Calculated properties

When Te₅Tl₂ [C2/m, monoclinic] is calculated with PET-MAD-S 1.6 (machine-learned potential), the wavenumber of the lowest-lying optical phonon at the Brillouin zone centre (negative if imaginary) is 22.48 cm⁻¹.

When AgLuMo₂O₈ [P3̄m1, trigonal] is calculated with DFT (PBEsol), the wavenumber of the lowest-lying optical phonon at the Brillouin zone centre (negative if imaginary) is -48.32 cm⁻¹, the mean clamped-ion dielectric constant is 3.865, the directionally averaged long-wavelength refractive index is 1.966 and the birefringence (n_e − n_o) is -0.175.